First-principles data

## Ta2B/SiGe (110) Schottky contact
DFT-r2SCAN results
interface energy: 1.16 J/m²

## GaP (111)B (F-43m)/YI3 (0001) (R-3) interface
r²SCAN+rVV10 with HSE06 band edges results
valence offset (film less substrate): 2.45 eV
conduction offset (film less substrate): 1.28 eV

## Cu2HgSiTe4 (110) (I-42m)/ScAlN2 (110) (Pmc2_1) [wurtzite (10-10)] junction
r²SCAN+rVV10 results
work of separation: 0.91 J/m²
shortest distance across: 1.89 Å
interface dipole: 1.09 eV

## I-42d AgGaS2(101) on Fm-3m BaF2(110)
r²SCAN+rVV10 with HSE06 band edges results
valence offset (film less substrate): 3.39 eV
conduction offset (film less substrate): -3.17 eV

## Fd-3m C(111) on R-3 CaPtF6(12-32)
r²SCAN+rVV10 results
shortest distance across: 1.39 Å

## crystalline V on amorphous ZrO2 with 4.5 O/nm² between them
r²SCAN with HSE06 band edges results
remark: a learned potential made the glass; doubtful
hole barrier: 4.089 eV

## HfN/Si (100) Schottky contact
r²SCAN with HSE06 band edges results
remark: this method failed its lab check
electron barrier: 0.32 eV
hole barrier: 0.80 eV

## Y2C (0001) (R-3m)/Re (0001) (P6_3/mmc) junction
r²SCAN+rVV10 results
work of separation: 3.35 J/m²
shortest distance across: 2.95 Å
contact potential: -1.13 eV